Simulation summary

## MgY2SiN4 [I-42m]
GGA-PBEsol results
energy of formation: -1.23 eV per atom

## HfAuAl [P-6m2, hexagonal]
SCAN results
remark: doubtful: it includes the strain energy of another functional's geometry
energy of formation: -0.77 eV per atom

## LaB2C2 [P4/mbm, tetragonal]
MACE-MPA-0 (machine-learned potential) results
energy of formation: -0.50 eV per atom

## RhClI2 [C2/m, monoclinic]
SCAN+rVV10 results
energy of formation: -0.72 eV per atom

## BaSrAuSb [F-43m]
PET-MAD-S 1.6 (machine-learned potential) results
energy of formation: -1.08 eV per atom

## MgBeCd4Se2Te4 [C2, monoclinic]
optB88-vdW results
remark: doubtful: it includes the strain energy of another functional's geometry
energy of formation: -0.55 eV per atom

## rock-salt scandium nitride [Fm-3m, cubic]
WC results
energy of formation: -2.34 eV per atom
measured: formation enthalpy = -284.5 kJ/mol (single crystal, 298 K)

## tetragonal Fe2B [I4/mcm]
SevenNet-l3i5 (machine-learned potential) results
energy of formation: -0.38 eV per atom
measured: formation enthalpy = -71.2 kJ/mol (tetragonal)

## InGa2AlO6 [R-3, rhombohedral]
WC results
remark: doubtful: it includes the strain energy of another functional's geometry
energy of formation: -2.18 eV per atom

## RbCdGaBr6 [P312, trigonal]
PET-OMAD-S (machine-learned potential) results
energy of formation: -1.13 eV per atom

## Ta5Pt2 [I4/mmm, tetragonal]
LDA results
remark: doubtful: it includes the strain energy of another functional's geometry
energy of formation: -0.34 eV per atom

## Cu2O [Fd-3m]
SevenNet-0 (machine-learned potential) results
energy of formation: -0.24 eV per atom
measured: Cu2O (Pn-3m): formation enthalpy = -171 kJ/mol (298 K)

## La2Rh [Pnnm]
BLYP results
energy of formation: -0.71 eV per atom

## Be4TeSe3 [Amm2]
GGA-PBEsol results
energy of formation: -0.60 eV per atom

## KNa2Hg3SbP [R3m, rhombohedral]
PET-OMAD-S (machine-learned potential) results
remark: doubtful: it relaxed to a cell whose proportions differ from the given one's by over 8%
energy of formation: -0.11 eV per atom

## Ti2ZrRh [P4/mmm, tetragonal]
HSE results
energy of formation: -0.46 eV per atom

## LaPdNiZn [R3m]
PET-OMat-S (machine-learned potential) results
energy of formation: -0.55 eV per atom

## WAgPtNi [I-4m2]
r²SCAN+rVV10 results
energy of formation: 0.27 eV per atom

## Al4NP2As [Pm]
r²SCAN+rVV10 results
energy of formation: -0.73 eV per atom

## InAlBP3 [Cm, monoclinic]
WC results
energy of formation: -0.24 eV per atom

## Ta2MoAu [Fm-3m, cubic]
HSE results
energy of formation: 0.04 eV per atom

## NaLi3TiS4 [P-43m]
GGA-PBEsol results
energy of formation: -1.33 eV per atom

## Ca3GeO5 [P-43m]
GGA-PBEsol results
energy of formation: -2.62 eV per atom

## ordered In0.8Al0.2N [Imm2, orthorhombic]
SCAN results
remark: doubtful: it includes the strain energy of another functional's geometry
energy of formation: -0.34 eV per atom